SrAg4Cd in Cmmm, no. 65, (041) face | DFT-r2SCAN | surface energy 0.81 J/m2
ThMnCo4 in Cmmm, no. 65, (201) face | DFT-r2SCAN (remark: perhaps lowered by a distortion) | surface energy 1.93 J/m2